r²SCAN run on an extra C atom in amorphous W2N, in one cell, at the most stable site, with nearby atoms W 2.11, W 2.14, W 2.15, W 2.21, W 2.21, W 2.21 Å away (remark: a most stable site has a host atom moved to another place, and a lower one may have been missed; a learned potential made the glass) finished: ω_min of the three C vibrational modes in the frozen-host approximation = 536 cm^-1, frozen-host C vibrational frequency ν2 (second of three in ascending order) = 627 cm^-1, C vib. freq. (highest of 3, fixed host) = 717 cm^-1
rev-vdW-DF2 run on atomic C on the Al-terminated γ-TiAl(110) surface, indices of the four-atom cell, 1.5 C atoms/nm², most stable site finished: C vib. freq. (fixed host, min. of 3 modes) = 484 cm^-1, wavenumber ν̃ of the second highest of three localised carbon vibrations in a static lattice = 498 cm^-1, frozen-host frequency of the hardest of the three vibrational modes of the carbon atom = 613 cm^-1
r²SCAN run on single C atom inserted into amorphous Ti₄₂Si₈N₅₀, in one cell, at the most stable site, with nearby atoms Si 1.92, Si 1.96, Ti 2.25, Ti 2.25, Ti 2.32, Ti 2.36 Å away (remark: a most stable site has a host atom moved to another place, and a lower one may have been missed; a learned potential made the glass) finished: ω_min of the three C vibrational modes in the frozen-host approximation = 497 cm^-1, frozen-host C vibrational frequency ν2 (second of three in ascending order) = 532 cm^-1, C vib. freq. (highest of 3, fixed host) = 653 cm^-1
rev-vdW-DF2 run on subsurface C (interstitial) at stepped Ru(101̄5), C coverage of 1.0 atoms/nm², most favorable site 2.15 to 4.3 Å beneath the surface finished: C vib. freq. (fixed host, min. of 3 modes) = 540 cm^-1, wavenumber ν̃ of the second highest of three localised carbon vibrations in a static lattice = 630 cm^-1, frozen-host frequency of the hardest of the three vibrational modes of the carbon atom = 633 cm^-1